Ba<sub>3</sub>Zn<sub>2</sub>As<sub>4</sub> (space group C2/m) by PBEsol+D3(BJ) (remark: doubtful: it includes the strain energy of another functional's geometry) → heat of formation -0.87 eV per atom
CdRhNiIn (space group F-43m) by MACE-MPA-0 (machine-learned potential) → heat of formation -0.16 eV per atom
Mg<sub>2</sub>Zn<sub>2</sub>SeTe<sub>3</sub> (space group P-4m2) by HSE06 → heat of formation -0.86 eV per atom
PdPbF6 (space group R-3) by HSE06 (remark: doubtful: it relaxed to a cell whose proportions differ from the given one's by over 8%) → heat of formation -1.81 eV per atom
Pb2Zn3S2Te3 (space group R3m) by PET-OMat-S (machine-learned potential) → heat of formation -0.41 eV per atom
TiZrNi2 (space group Amm2) by HSE06 (remark: doubtful: it includes the strain energy of another functional's geometry) → heat of formation -0.38 eV per atom
CrRh3 (space group Pm-3m) by PBEsol → heat of formation -0.12 eV per atom
GaScInN3 (space group Imm2) by PET-OMat-S+D3(BJ) (machine-learned potential) → heat of formation -0.66 eV per atom
AlIn5SbAs5 (space group P1) by r²SCAN+SOC (remark: doubtful: it includes the strain energy of another functional's geometry) → heat of formation -0.22 eV per atom
V<sub>2</sub>NSb (space group P6<sub>3</sub>/mmc) by MS-PBEl → heat of formation -0.50 eV per atom
ZrSn<sub>3</sub>Te<sub>8</sub> (space group P2/m) by HSE06 (remark: doubtful: it includes the strain energy of another functional's geometry) → heat of formation -0.25 eV per atom
CsRb<sub>2</sub>AuC<sub>4</sub>N<sub>4</sub> (space group Cc) by r2SCAN → heat of formation -0.27 eV per atom
Sr<sub>2</sub>SiF<sub>8</sub> (space group C2/m) by LDA → heat of formation -3.91 eV per atom
Ca2Rh3Pd (space group R-3m) by PET-OMat-S (machine-learned potential) → heat of formation -0.47 eV per atom
VW<sub>2</sub>MoSi<sub>8</sub> (space group Cmmm) by HSE06 → heat of formation -0.44 eV per atom
Ti<sub>3</sub>Ir<sub>2</sub>NiAl<sub>3</sub> (space group P-62m) by TM → heat of formation -0.76 eV per atom
TaCoIr<sub>2</sub> (space group I-4m2) by r2SCAN → heat of formation -0.37 eV per atom
Ti<sub>5</sub>Pt (space group Cmmm) by MACE-MPA-0 (machine-learned potential) → heat of formation -0.36 eV per atom
K<sub>5</sub>AgO<sub>2</sub>S (space group P4/mmm) by SevenNet-l3i5 (machine-learned potential) → heat of formation -1.03 eV per atom
WRu<sub>2</sub>Si (space group P4/mmm) by RPA@r²SCAN → heat of formation -0.31 eV per atom
LiRuGa2 (space group Fm-3m) by MS2 → heat of formation -0.36 eV per atom
In<sub>3</sub>AlGa<sub>2</sub>Sb<sub>6</sub> (space group P31m) by r2SCAN → heat of formation -0.21 eV per atom
MoAu (space group Cmme) by PET-OMAD-S (machine-learned potential) → heat of formation 0.10 eV per atom
Cs<sub>2</sub>NaAlH<sub>6</sub> (space group Fm-3m) by MS-PBEl → heat of formation -0.25 eV per atom